Computed values

| Crystal | Space group | Case | Method | Result |
|---|---|---|---|---|
| hexagonal VFeSb | P63/mmc | ε_[1-100] = +3%, uniaxial | WC | DOS within ~0.2 eV of E_F 1.386 states/eV per atom |
| hexagonal SrAuGe | P-6m2 | - | M06-SX | DOS within ~0.2 eV of E_F 0.279 states/eV per atom; mean magnitude of the group velocity on the Fermi surface 9.516 10⁵ m/s |
| tetragonal Zr2RhAu | P4/mmm | - | HSE | DOS within ~0.2 eV of E_F 0.736 states/eV per atom; mean magnitude of the group velocity on the Fermi surface 5.578 10⁵ m/s |
| orthorhombic ZrNb3CN3 | Amm2 | - | LDA | DOS within ~0.2 eV of E_F 0.313 states/eV per atom |